* BaCdP2O7 (barium cadmium pyrophosphate) (space group P-1): r²SCAN electronic permittivity 2.91, ionic permittivity 6.74, refractive index 1.71, birefringence 0.023, reflectance below the gap 0.068, electronic polarisability 13.9 Å³ per formula unit
* La4O4Se2S (space group Amm2): r²SCAN vibrational free energy (50 K) 40 meV/atom, vibrational free energy (100 K) 37 meV/atom, vibrational free energy (200 K) 21 meV/atom, vibrational free energy (298 K) -6 meV/atom, vibrational free energy (600 K) -127 meV/atom, vibrational free energy (1000 K) -346 meV/atom